Computed values

[GGA-PBEsol] α-cristobalite SiO2(101) with 4.9 single silanols per nm², band of the Si-O stretch of OH bonded to Si (mixed with the bend of OH bonded to Si; motion of the slab's own bonds; 5 modes per cell) at the reacting site before the step O-H* + Ru(EtCp)(dmpd) → O-Ru(EtCp)* + Hdmpd (dmpd = 2,4-dimethylpentadienyl), 1.6 nm² cell (remark: not checked against measurements; rough, from few k-points): IIR per cell (in-plane, x + y) = 610 km/mol